low-density a-InGaZnO₄ (ρ = 5.53 g/cm³), O atom (bonded to 1 In, 1 Ga and 2 Zn; 3.15 Å from the defect) at an O vacancy holding one H (charge -1; as H on metal; the missing O was bonded to 2 In and 1 Ga; nearest metals In at 1.9 Å, Ga at 1.9 Å, In at 2.1 Å, Zn at 3.9 Å and Zn at 3.9 Å) by HSE06 on r2SCAN geometries (remark: such values missed their lab check; a learned potential made the glass; metals trap two of the electrons, and in HSE06 such forms are almost never as stable as charge +1) -> ¹⁷O quadrupole coupling constant (C_Q) -3.06 MHz